formula & space group & case & theory & remark & substitutional energy [eV] \\
\hline
ceria (CeO2) & Fm-3m & Nb substituting for Ce, 1 in 8 & DFT (PBEsol) & - & 2.8 \\
Pd5SiY & P4/mmm & Ni on the Pd site (Ni_Pd) (12-fold site), site fraction 1/20 & rMS-RPBEl & doubtful: it includes the strain energy of another functional's geometry & 1.1 \\
A15 AuNb3 & - & Ca on the Au site (Ca_Au), site fraction 1/8 & r2SCAN meta-GGA & - & 3.6 \\
Ge3Si6Sn & R3m & P on the Si site (P_Si) (site 6 of 6), site fraction 1/42 & optB86b-vdW & doubtful: it includes the strain energy of another functional's geometry & 0.4 \\
AuTlSb & Pna21 & Ag substituting for Tl (site 2 of 2), 1 in 8 & r2SCAN+SOC & doubtful: it includes the strain energy of another functional's geometry & 0.7 \\
delafossite YCuO2 & R-3m & S substituting for O, 1 in 26 & DFT-LDA & doubtful: it includes the strain energy of another functional's geometry & 3.3 \\
4Hb-S2Ta & P6_3/mmc & Al on the Ta site (Al_Ta) (site 1 of 2), site fraction 1/12 & DFT-LDA & doubtful: it includes the strain energy of another functional's geometry & 1.1 \\
MnTe4Ti & P-3m1 & Sb on the Te site (Sb_Te) (next to 3 Ti), site fraction 1/16 & r2SCAN+rVV10 & - & 1.1 \\
SrTiF5 & C2/c & Pb substituting for Ti, 1 in 4 & r2SCAN meta-GGA & - & 3.6 \\
K2NiF4-type Ca2O4Si & - & Ti on the Ca site (Ti_Ca), site fraction 1/10 & BEEF-vdW & doubtful: it includes the strain energy of another functional's geometry & 3.6 \\
InPd12Y3 & P4/mmm & Ta on the Y site (Ta_Y) (site 2 of 2), site fraction 1/6 & r2SCAN+SOC & doubtful: it includes the strain energy of another functional's geometry & 1.1 \\
AgNi8Y3 & R3m & Sc on the Y site (Sc_Y) (next to 12 Ni and 4 Y), site fraction 1/9 & DFT (PBEsol) & - & -0.3 \\
AlGaP2 & C2 & In on the Ga site (In_Ga) (site 3 of 3), site fraction 1/9 & DFT-LDA & doubtful: it includes the strain energy of another functional's geometry & 0.4 \\
Bi2SbZr4 & I-42d & Sn on the Sb site (Sn_Sb), site fraction 1/4 & DFT (PBEsol) & - & 0.4 \\
Cd7HgS6Te2 & P3m1 & As substituting for S (site 1 of 6), 1 in 18 & r2SCAN+SOC & doubtful: it includes the strain energy of another functional's geometry & 2.2 \\
Al6Cu6Ti & C2/m & Ge on the Al site (Ge_Al) (site 2 of 3), site fraction 1/12 & PET-OMat-S (machine-learned potential) & - & 0.6 \\
IORb3 & Pm-3m & Br on the I site (Br_I), site fraction 1/7 & MS0 & doubtful: it includes the strain energy of another functional's geometry & -0.3 \\
rock-salt GaTe & Fm-3m & S on the Te site (S_Te), site fraction 1/27 & DFT-LDA & doubtful: it includes the strain energy of another functional's geometry & -0.3 \\
WMo3P6As2 & Cm & Si substituting for P (site 2 of 6), 1 in 18 & r2SCAN+SOC & doubtful: it includes the strain energy of another functional's geometry & 0.6 \\
Ag3In4Sn & P3m1 & Ga on the In site (Ga_In) (next to 3 Ag and 9 In), site fraction 1/16 & MACE-MPA-0 (machine-learned potential) & - & 0.0 \\
MgS5Te3Zn7 & Cm & Hg on the Zn site (Hg_Zn) (site 4 of 7), site fraction 1/14 & r2SCAN meta-GGA & - & 1.4 \\
BHf4In2N & P-3m1 & Pb on the In site (Pb_In), site fraction 1/8 & rev-vdW-DF2 & doubtful: it includes the strain energy of another functional's geometry & 0.3 \\
Ca2CuO3 & Immm & Mg on the Cu site (Mg_Cu), site fraction 1/5 & DFT-LDA & doubtful: it includes the strain energy of another functional's geometry & -2.3 \\
C15 Cr2Ti & - & Ag on the Ti site (Ag_Ti), site fraction 1/8 & r2SCAN meta-GGA & - & 2.5 \\
GaIn5P4Sb2 & Pm & Al on the In site (Al_In) (site 1 of 5), site fraction 1/10 & r2SCAN meta-GGA & - & -0.4 \\
NbO & Pm-3m & In substituting for Nb, 1 in 12 & r2SCAN meta-GGA & - & 2.8 \\
CMgScY2 & P4/mmm & Cd on the Sc site (Cd_Sc), site fraction 1/6 & MACE-MPA-0 (machine-learned potential) & - & 0.8 \\
N2W & Fd-3m & Mo on the W site (Mo_W), site fraction 1/8 & DFT-LDA & doubtful: it includes the strain energy of another functional's geometry & 0.4 \\
AlGa3NP3 & Pmm2 & In on the Ga site (In_Ga) (site 3 of 3), site fraction 1/12 & HSE06 hybrid DFT & doubtful: it includes the strain energy of another functional's geometry & 0.8 \\
Li2O6TeTi & R3 & Cd on the Li site (Cd_Li) (3-fold site), site fraction 1/8 & mBEEF & doubtful: it includes the strain energy of another functional's geometry & 3.6 \\
cubic FeO3Sr & - & P on the O site (P_O), site fraction 1/24 & BLYP & doubtful: it includes the strain energy of another functional's geometry & 2.0 \\
beta-MoB2 & R-3m & W substituting for Mo, 1 in 8 & BEEF-vdW & doubtful: it includes the strain energy of another functional's geometry & 0.3 \\